Calculated properties

Calculations on CuAlF6 in R-3 with DFT (r2SCAN) yield a vibrational contribution to the free energy at 50 K of 65 meV per atom, a vibrational contribution to the free energy at 100 K of 64 meV per atom, a vibrational contribution to the free energy at 200 K of 56 meV per atom, a vibrational contribution to the free energy at 298 K of 41 meV per atom, a vibrational contribution to the free energy at 600 K of -42 meV per atom and a vibrational contribution to the free energy at 1000 K of -208 meV per atom. Calculations on neodymium orthoborate in P-1 with DFT (r2SCAN) yield a vibrational contribution to the free energy at 50 K of 92 meV per atom, a vibrational contribution to the free energy at 100 K of 90 meV per atom, a vibrational contribution to the free energy at 200 K of 82 meV per atom, a vibrational contribution to the free energy at 298 K of 67 meV per atom, a vibrational contribution to the free energy at 600 K of -11 meV per atom and a vibrational contribution to the free energy at 1000 K of -165 meV per atom. With DFT (r2SCAN), we obtain for Cd₃ZnS₄ in P-43m a vibrational contribution to the free energy at 50 K of 33 meV per atom, a vibrational contribution to the free energy at 100 K of 28 meV per atom, a vibrational contribution to the free energy at 200 K of 7 meV per atom, a vibrational contribution to the free energy at 298 K of -24 meV per atom, a vibrational contribution to the free energy at 600 K of -161 meV per atom and a vibrational contribution to the free energy at 1000 K of -402 meV per atom. Calculations on CuCoGaF6 in P-31c with r2SCAN+U yield a vibrational contribution to the free energy at 50 K of 48 meV per atom, a vibrational contribution to the free energy at 100 K of 45 meV per atom, a vibrational contribution to the free energy at 200 K of 32 meV per atom, a vibrational contribution to the free energy at 298 K of 9 meV per atom, a vibrational contribution to the free energy at 600 K of -100 meV per atom and a vibrational contribution to the free energy at 1000 K of -302 meV per atom. With DFT (r2SCAN), we obtain for Ca₄Bi₆O₁₃ in Amm2 a vibrational contribution to the free energy at 50 K of 49 meV per atom, a vibrational contribution to the free energy at 100 K of 46 meV per atom, a vibrational contribution to the free energy at 200 K of 32 meV per atom, a vibrational contribution to the free energy at 298 K of 8 meV per atom, a vibrational contribution to the free energy at 600 K of -102 meV per atom and a vibrational contribution to the free energy at 1000 K of -306 meV per atom. Calculations on BaC2 in C2/c with DFT (r2SCAN) yield a vibrational contribution to the free energy at 50 K of 64 meV per atom, a vibrational contribution to the free energy at 100 K of 59 meV per atom, a vibrational contribution to the free energy at 200 K of 40 meV per atom, a vibrational contribution to the free energy at 298 K of 10 meV per atom, a vibrational contribution to the free energy at 600 K of -118 meV per atom and a vibrational contribution to the free energy at 1000 K of -344 meV per atom. With DFT (r2SCAN), we obtain for β-VO(PO4) in Pnma a vibrational contribution to the free energy at 50 K of 94 meV per atom, a vibrational contribution to the free energy at 100 K of 93 meV per atom, a vibrational contribution to the free energy at 200 K of 86 meV per atom, a vibrational contribution to the free energy at 298 K of 73 meV per atom, a vibrational contribution to the free energy at 600 K of 3 meV per atom and a vibrational contribution to the free energy at 1000 K of -141 meV per atom. Calculations on NaGdSe₂ in R-3m with r2SCAN+rVV10 yield a vibrational contribution to the free energy at 50 K of 23 meV per atom, a vibrational contribution to the free energy at 100 K of 19 meV per atom, a vibrational contribution to the free energy at 200 K of -5 meV per atom, a vibrational contribution to the free energy at 298 K of -39 meV per atom, a vibrational contribution to the free energy at 600 K of -190 meV per atom and a vibrational contribution to the free energy at 1000 K of -449 meV per atom. Calculations on SnBrCl in Pnma with r2SCAN+rVV10 yield a vibrational contribution to the free energy at 50 K of 18 meV per atom, a vibrational contribution to the free energy at 100 K of 10 meV per atom, a vibrational contribution to the free energy at 200 K of -20 meV per atom, a vibrational contribution to the free energy at 298 K of -62 meV per atom, a vibrational contribution to the free energy at 600 K of -235 meV per atom and a vibrational contribution to the free energy at 1000 K of -525 meV per atom. With DFT (r2SCAN), we obtain for Ba₁₁In₆O₃ in I4/mcm a vibrational contribution to the free energy at 50 K of 15 meV per atom, a vibrational contribution to the free energy at 100 K of 6 meV per atom, a vibrational contribution to the free energy at 200 K of -28 meV per atom, a vibrational contribution to the free energy at 298 K of -73 meV per atom, a vibrational contribution to the free energy at 600 K of -257 meV per atom and a vibrational contribution to the free energy at 1000 K of -560 meV per atom. With r2SCAN+U, we obtain for ZnFe(PO4)2 in P21/m a vibrational contribution to the free energy at 50 K of 84 meV per atom, a vibrational contribution to the free energy at 100 K of 83 meV per atom, a vibrational contribution to the free energy at 200 K of 75 meV per atom, a vibrational contribution to the free energy at 298 K of 61 meV per atom, a vibrational contribution to the free energy at 600 K of -16 meV per atom and a vibrational contribution to the free energy at 1000 K of -170 meV per atom. Calculations on Ca₂ZnHfS₅ in Cmc2₁ with DFT (r2SCAN) yield a vibrational contribution to the free energy at 50 K of 36 meV per atom, a vibrational contribution to the free energy at 100 K of 33 meV per atom, a vibrational contribution to the free energy at 200 K of 16 meV per atom, a vibrational contribution to the free energy at 298 K of -11 meV per atom, a vibrational contribution to the free energy at 600 K of -136 meV per atom and a vibrational contribution to the free energy at 1000 K of -360 meV per atom. Calculations on BiGa₂S₄ in P4/nnc with DFT (r2SCAN) yield a vibrational contribution to the free energy at 50 K of 37 meV per atom, a vibrational contribution to the free energy at 100 K of 33 meV per atom, a vibrational contribution to the free energy at 200 K of 15 meV per atom, a vibrational contribution to the free energy at 298 K of -13 meV per atom, a vibrational contribution to the free energy at 600 K of -142 meV per atom and a vibrational contribution to the free energy at 1000 K of -370 meV per atom. Calculations on Fe₂Ni in Cmcm with DFT (r2SCAN) yield a vibrational contribution to the free energy at 50 K of 39 meV per atom, a vibrational contribution to the free energy at 100 K of 37 meV per atom, a vibrational contribution to the free energy at 200 K of 23 meV per atom, a vibrational contribution to the free energy at 298 K of 0.0 meV per atom, a vibrational contribution to the free energy at 600 K of -114 meV per atom and a vibrational contribution to the free energy at 1000 K of -324 meV per atom. With DFT (r2SCAN), we obtain for gallium nitride in P4₂/mnm a vibrational contribution to the free energy at 50 K of 77 meV per atom, a vibrational contribution to the free energy at 100 K of 76 meV per atom, a vibrational contribution to the free energy at 200 K of 69 meV per atom, a vibrational contribution to the free energy at 298 K of 55 meV per atom, a vibrational contribution to the free energy at 600 K of -20 meV per atom and a vibrational contribution to the free energy at 1000 K of -175 meV per atom. With DFT (r2SCAN), we obtain for Li₂Ag₂TiS₄ in I-42m a vibrational contribution to the free energy at 50 K of 39 meV per atom, a vibrational contribution to the free energy at 100 K of 35 meV per atom, a vibrational contribution to the free energy at 200 K of 17 meV per atom, a vibrational contribution to the free energy at 298 K of -10 meV per atom, a vibrational contribution to the free energy at 600 K of -136 meV per atom and a vibrational contribution to the free energy at 1000 K of -361 meV per atom. With r2SCAN+U, we obtain for Be₃Mn₄Si₃O₁₂Se in P-43n a vibrational contribution to the free energy at 50 K of 88 meV per atom, a vibrational contribution to the free energy at 100 K of 87 meV per atom, a vibrational contribution to the free energy at 200 K of 79 meV per atom, a vibrational contribution to the free energy at 298 K of 66 meV per atom, a vibrational contribution to the free energy at 600 K of -7 meV per atom and a vibrational contribution to the free energy at 1000 K of -156 meV per atom. Calculations on RbLiNpCl6 in P-31c with r2SCAN+rVV10 yield a vibrational contribution to the free energy at 50 K of 25 meV per atom, a vibrational contribution to the free energy at 100 K of 18 meV per atom, a vibrational contribution to the free energy at 200 K of -9 meV per atom, a vibrational contribution to the free energy at 298 K of -47 meV per atom, a vibrational contribution to the free energy at 600 K of -206 meV per atom and a vibrational contribution to the free energy at 1000 K of -477 meV per atom. Calculations on Ba₅Rh₂O₉ in P321 with DFT (r2SCAN) yield a vibrational contribution to the free energy at 50 K of 47 meV per atom, a vibrational contribution to the free energy at 100 K of 44 meV per atom, a vibrational contribution to the free energy at 200 K of 29 meV per atom, a vibrational contribution to the free energy at 298 K of 5 meV per atom, a vibrational contribution to the free energy at 600 K of -108 meV per atom and a vibrational contribution to the free energy at 1000 K of -315 meV per atom. Calculations on Ge₂S₅ in P-1 with r2SCAN+rVV10 yield a vibrational contribution to the free energy at 50 K of 44 meV per atom, a vibrational contribution to the free energy at 100 K of 40 meV per atom, a vibrational contribution to the free energy at 200 K of 24 meV per atom, a vibrational contribution to the free energy at 298 K of -1 meV per atom, a vibrational contribution to the free energy at 600 K of -119 meV per atom and a vibrational contribution to the free energy at 1000 K of -334 meV per atom. With DFT (r2SCAN), we obtain for Heusler Co₂MnSb in Fm-3m a vibrational contribution to the free energy at 50 K of 36 meV per atom, a vibrational contribution to the free energy at 100 K of 33 meV per atom, a vibrational contribution to the free energy at 200 K of 19 meV per atom, a vibrational contribution to the free energy at 298 K of -6 meV per atom, a vibrational contribution to the free energy at 600 K of -125 meV per atom and a vibrational contribution to the free energy at 1000 K of -343 meV per atom. Calculations on Ba₄OI₆ in P6₃mc with r2SCAN+rVV10 yield a vibrational contribution to the free energy at 50 K of 15 meV per atom, a vibrational contribution to the free energy at 100 K of 6 meV per atom, a vibrational contribution to the free energy at 200 K of -29 meV per atom, a vibrational contribution to the free energy at 298 K of -75 meV per atom, a vibrational contribution to the free energy at 600 K of -260 meV per atom and a vibrational contribution to the free energy at 1000 K of -566 meV per atom. With DFT (r2SCAN), we obtain for thiospinel CuTi2S4 in Fd-3m a vibrational contribution to the free energy at 50 K of 42 meV per atom, a vibrational contribution to the free energy at 100 K of 39 meV per atom, a vibrational contribution to the free energy at 200 K of 26 meV per atom, a vibrational contribution to the free energy at 298 K of 2 meV per atom, a vibrational contribution to the free energy at 600 K of -110 meV per atom and a vibrational contribution to the free energy at 1000 K of -318 meV per atom. Calculations on Na₂ZnB₆O₁₁ in C2/c with DFT (r2SCAN) yield a vibrational contribution to the free energy at 50 K of 113 meV per atom, a vibrational contribution to the free energy at 100 K of 111 meV per atom, a vibrational contribution to the free energy at 200 K of 104 meV per atom, a vibrational contribution to the free energy at 298 K of 92 meV per atom, a vibrational contribution to the free energy at 600 K of 26 meV per atom and a vibrational contribution to the free energy at 1000 K of -109 meV per atom. With DFT (r2SCAN), we obtain for Ho₂HgO₄ in C2/m a vibrational contribution to the free energy at 50 K of 54 meV per atom, a vibrational contribution to the free energy at 100 K of 51 meV per atom, a vibrational contribution to the free energy at 200 K of 37 meV per atom, a vibrational contribution to the free energy at 298 K of 15 meV per atom, a vibrational contribution to the free energy at 600 K of -91 meV per atom and a vibrational contribution to the free energy at 1000 K of -288 meV per atom. Calculations on HfSnS₄ in P2/m with r2SCAN+rVV10 yield a vibrational contribution to the free energy at 50 K of 37 meV per atom, a vibrational contribution to the free energy at 100 K of 33 meV per atom, a vibrational contribution to the free energy at 200 K of 16 meV per atom, a vibrational contribution to the free energy at 298 K of -12 meV per atom, a vibrational contribution to the free energy at 600 K of -138 meV per atom and a vibrational contribution to the free energy at 1000 K of -364 meV per atom. With DFT (r2SCAN), we obtain for KP₄N₇ in Pnma a vibrational contribution to the free energy at 50 K of 110 meV per atom, a vibrational contribution to the free energy at 100 K of 109 meV per atom, a vibrational contribution to the free energy at 200 K of 104 meV per atom, a vibrational contribution to the free energy at 298 K of 93 meV per atom, a vibrational contribution to the free energy at 600 K of 34 meV per atom and a vibrational contribution to the free energy at 1000 K of -94 meV per atom. Calculations on CaAu3Al7 in R-3c with DFT (r2SCAN) yield a vibrational contribution to the free energy at 50 K of 36 meV per atom, a vibrational contribution to the free energy at 100 K of 33 meV per atom, a vibrational contribution to the free energy at 200 K of 17 meV per atom, a vibrational contribution to the free energy at 298 K of -10 meV per atom, a vibrational contribution to the free energy at 600 K of -133 meV per atom and a vibrational contribution to the free energy at 1000 K of -356 meV per atom. Calculations on LiHo3Ge2O8F2 in C2/c with DFT (r2SCAN) yield a vibrational contribution to the free energy at 50 K of 64 meV per atom, a vibrational contribution to the free energy at 100 K of 63 meV per atom, a vibrational contribution to the free energy at 200 K of 53 meV per atom, a vibrational contribution to the free energy at 298 K of 35 meV per atom, a vibrational contribution to the free energy at 600 K of -56 meV per atom and a vibrational contribution to the free energy at 1000 K of -232 meV per atom. Calculations on PdPt₂F₉ in C2 with DFT (r2SCAN) yield a vibrational contribution to the free energy at 50 K of 50 meV per atom, a vibrational contribution to the free energy at 100 K of 47 meV per atom, a vibrational contribution to the free energy at 200 K of 32 meV per atom, a vibrational contribution to the free energy at 298 K of 8 meV per atom, a vibrational contribution to the free energy at 600 K of -104 meV per atom and a vibrational contribution to the free energy at 1000 K of -309 meV per atom. With r2SCAN+rVV10, we obtain for Cs2PbO2 in P-1 a vibrational contribution to the free energy at 50 K of 29 meV per atom, a vibrational contribution to the free energy at 100 K of 21 meV per atom, a vibrational contribution to the free energy at 200 K of -6 meV per atom, a vibrational contribution to the free energy at 298 K of -44 meV per atom, a vibrational contribution to the free energy at 600 K of -201 meV per atom and a vibrational contribution to the free energy at 1000 K of -470 meV per atom. With r2SCAN+U, we obtain for Mg₅Ni₃O₈ in R-3m a vibrational contribution to the free energy at 50 K of 69 meV per atom, a vibrational contribution to the free energy at 100 K of 69 meV per atom, a vibrational contribution to the free energy at 200 K of 64 meV per atom, a vibrational contribution to the free energy at 298 K of 51 meV per atom, a vibrational contribution to the free energy at 600 K of -22 meV per atom and a vibrational contribution to the free energy at 1000 K of -174 meV per atom.